Compound, Space group, Theory, mh* along the lightest direction [mₑ], Effective hole mass mh* along the direction of largest mass [mₑ], Splitting between the top two valence bands at the VBM [eV], Minimum interband spacing to the next-higher band over near-edge electron states [eV], Smallest energy separation to the next band among states near the valence band maximum [eV]
NOPTh2, P3m1, "a calculation of effective masses (r2SCAN on HSE06's structure, without spin-orbit coupling)", 1.17, 1.64, 0.00, 1.35, 0.00